First-principles data

With PET-OMat-S (machine-learned potential), we obtain for rhombohedral La2NiSn (R3m) (remark: without LO-TO splitting) a highest zone-center phonon of 182 cm⁻¹.
Calculations on BiAgSeS (P3m1) (on the lattice of YAgSeS) with r2SCAN (remark: without LO-TO splitting) yield a highest zone-center phonon of 313 cm⁻¹.
With r2SCAN, we obtain for orthorhombic Fr2CuAgTiS4 (C222) (+2% [010] uniaxial strain, lateral dimensions fixed) (remark: without LO-TO splitting) a highest zone-center phonon of 416 cm⁻¹.
Calculations on monoclinic As4Se3Te3 (Cm) ((100) in-plane biaxial strain of -3%, no out-of-plane cell relaxation) with PET-OMAD-S+D3(BJ) (machine-learned potential) (remark: without LO-TO splitting) yield a highest zone-center phonon of 235 cm⁻¹.